Pca2_1 HfO2 (100) slab in vacuum (6 cation layers), top and bottom surfaces each with 1 NH replacing oxygen per 25 Å² cell, polar direction c; r2SCAN+rVV10 (remark: not checked against measurements); mean bond length of NH bound to 2 cations (at the surface) 2.10 Å; mean Bader charge of NH bound to 2 cations (at the surface) -1.16 e; mean bond length of O bound to 2 cations (at the surface) 2.00 Å; mean Bader charge of O bound to 2 cations (at the surface) -1.28 e; mean bond length of O bound to 3 cations (at the surface) 2.06 Å; mean Bader charge of O bound to 3 cations (at the surface) -1.30 e
a free-standing (100) film of 6 cation layers cut from brookite (Pbca) TiO2, indexed on a 9.2 × 5.4 × 5.1 Å cell, with 1 × (O replaced by NH) on each face per 28 Å² cell; r2SCAN+rVV10 (remark: not checked against measurements); mean bond length of NH bound to 2 cations (at the surface) 1.92 Å; mean Bader charge of NH bound to 2 cations (at the surface) -0.95 e; mean bond length of O bound to 2 cations (at the surface) 1.84 Å; mean Bader charge of O bound to 2 cations (at the surface) -1.09 e; mean bond length of O bound to 3 cations (at the surface) 1.94 Å; mean Bader charge of O bound to 3 cations (at the surface) -1.17 e
a free-standing (100) film of 6 cation layers cut from polar orthorhombic (Pca21) ZrO2, polar axis c, with 1 × (O replaced by NH) on each face per 26 Å² cell; r2SCAN+rVV10 (remark: not checked against measurements); mean bond length of NH bound to 2 cations (at the surface) 2.12 Å; mean Bader charge of NH bound to 2 cations (at the surface) -1.17 e; mean bond length of O bound to 2 cations (at the surface) 2.01 Å; mean Bader charge of O bound to 2 cations (at the surface) -1.28 e; mean bond length of O bound to 3 cations (at the surface) 2.09 Å; mean Bader charge of O bound to 3 cations (at the surface) -1.32 e
Pca2_1 Hf0.5Zr0.5O2 (100) slab in vacuum (6 cation layers), 1:1 replacement of O with NH on both faces, 1 per face per 26 Å² cell, Hf and Zr occupying alternate planes, polar along c; r2SCAN+rVV10 (remark: not checked against measurements); mean bond length of NH bound to 2 cations (at the polarization's negative face) 2.11 Å; mean Bader charge of NH bound to 2 cations (at the polarization's negative face) -1.17 e; mean bond length of O bound to 2 cations (at the polarization's negative face) 2.01 Å; mean Bader charge of O bound to 2 cations (at the polarization's negative face) -1.28 e; mean bond length of O bound to 3 cations (at the polarization's negative face) 2.07 Å; mean Bader charge of O bound to 3 cations (at the polarization's negative face) -1.31 e